Simulation summary

H diffusion along the (10-12)[1-210] symmetric tilt grain boundary in hcp Ru by DFT (PBEsol) (remark: the same calculation in r2SCAN missed its lab check) → energy of the substitutional H above the most stable state of H there 1.38 eV, energy of the interstitial H above the most stable state of H there 0.00 eV
H diffusion along the Ir(111)/N-terminated WC-type TaN(0001) coincidence interface, commensurate 16:13 interface supercell, rotated 13.9°, TaN strained 2.7%/2.7% by RPBE (remark: the same calculation in r2SCAN missed its lab check; an idealized interface) → energy of the substitutional H above the most stable state of H there 0.00 eV, energy of the interstitial H above the most stable state of H there 0.52 eV